DFT results

β-MoSi2 (P6222), F on Si's site by r2SCAN (remark: this charge state isn't settled; may be far off, from a poor partition) → QTAIM charge of the F atom with the defect in the -3 charge state -0.89 e, QTAIM charge of the F atom with the defect in the -5 charge state -0.94 e
N_O in the TiN(111)/m-HfO2(001)/TiN(111) stack, 1.1 Å from the electrode's outer plane at interface 1, at a site bonded to 2 Hf + 1 Ti, 6.3×10¹³ per cm² by PBEsol (remark: one site in one model; the defect moves or rebonds away from this site; not checked against measurements) → E_f at the electrode's EF (N2 and O2 molecule references) 2.77 eV
2H-phase MoSe2 (P63/mmc) with 2% Ta-for-Mo substitution (dopant concentration 3.2×10²⁰ cm⁻³), bulk layered crystal, periodic array of neutral dopants, at the undoped r2SCAN+rVV10 lattice, no spin-orbit coupling by r2SCAN on r2SCAN+rVV10 geometries (remark: not checked against measurements) → root-mean-square matrix element for hole scattering by dopants, multiplied by the cell volume, at wavevector transfer 0.44 Å⁻¹ and 0.25 eV from the band edge 120 eV Å³
cubic cobalt monosilicide (P213), free-standing 0.65 nm diameter [100] nanowire, 14 atoms per repeat, as Co7Si7 by PBEsol on rescaled r2SCAN geometries (remark: not checked against measurements; partly reconstructed from the ideal cut) → energy per atom relative to the bulk crystal at 0 K 1.065 eV atom⁻¹, excess energy per unit nominal surface area at 0 K 2.65 J m⁻²